Computed values

Crystal	Symmetry	Case	Theory	Remark	Result
monoclinic ordered BiBr₀.₅I₂.₅	No. 8	sheet, 4-layer stack	PBE+D3(BJ)	-	cleaving energy 0.20 J m⁻²
PtNiCuAl2	P3m1	(11-20) surface, 6.1 Å film	PBE	-	work function Φ 4.45 eV
orthorhombic TiAl₂	No. 65	(010) surface, 12.2 Å thin film	PBEsol	-	work function Φ 4.28 eV
monoclinic ordered Cd₀.₅Zn₀.₅O	No. 8	neutral O monovacancy (site 4 of 6), cell size N_atoms = 36	PBE	-	calculated largest gap near EF 0.938 eV; calculated E_LUMO − E_HOMO 0.938 eV
orthorhombic Si₂N₂O	No. 36	neutral O monovacancy, cell size N_atoms = 30	HSE06@PBE	-	calculated largest gap near EF 5.723 eV; calculated E_LUMO − E_HOMO 5.723 eV
tetragonal Pb₂ZrRuO₆	No. 87	-	PBEsol	-	mean atomic volume 13.0 Å^3/atom
hexagonal HfNb₅N₆	No. 187	-	PBEsol	-	a-axis lattice constant 2.978 Å; lattice parameter c 16.49 Å
alpha-LiAlO2	R-3m	(11-20) surface, 4.2 Å film	PBEsol	-	average nearest-neighbor distance 1.855 Å; film thickness t from the outermost nuclear positions 2.808 Å; minimum distance between any two atoms 1.752 Å
akimotoite (MgSiO₃)	-	(101̄1) surface, 11.7 Å thin film	rigid-ion Morse (force field)	-	surface formation energy 1.70 J m⁻²
rhombohedral ordered In₁.₅Ga₀.₅O₃	No. 146	Al-on-Ga substitution, 1 in every 4 substituted	PBE	-	substitution energy -2.73 eV
hexagonal K₃P	No. 194	(0001) surface, 20.3 Å thin film	PBE	-	calculated minimum direct band gap 0.336 eV
cubic Mo₆PtAl	No. 200	neutral C interstitial, 32-atom cell, chemical potentials of the pure elements	PBE	-	formation energy E_f 2.18 eV
orthorhombic YTaSi₂	No. 26	(010) surface, 5.3 Å thin film	PBEsol	-	average nearest-neighbor distance 2.573 Å; film thickness t from the outermost nuclear positions 4.164 Å; minimum distance between any two atoms 2.420 Å
ordered WSe₀.₂₅S₁.₇₅	-	neutral S monovacancy (site 2 of 3) in a sheet, cell size N_atoms = 36	PBE	doubtful	ionization energy 5.57 eV
InGaSe2	-	Zn substituting for In in a sheet, 1 in 9	LDA	doubtful: a missing or small moment may come from starting with too little spin, or none	total spin magnetic moment of the cell 0.000 μ_B; maximum local spin moment 0.000 μ_B
orthorhombic ZnAl₂	No. 71	(001) surface, 16.9 Å thin film	PBE+D3	-	DOS near EF (about ±0.2 eV) 0.370 states/eV per atom